DFT results

Compound & Symmetry & System & Method & Magnetization M [μ_B/atom] \\
\hline
trigonal VTaSSe$_{3}$ & P3m1, #156 & - & r²SCAN+SOC & 0.20 \\
cubic Co$_{3}$Ir & Pm$\bar{3}$m, #221 & - & WC & 1.34 \\
Ti3Cu4 & I4/mmm & - & PBEsol & 0.05 \\
hexagonal TiRbBr$_{3}$ & P6$_{3}$/mmc, #194 & (11$\bar{2}$0) biaxial strain, ε = -1.6% & PBEsol & 0.27 \\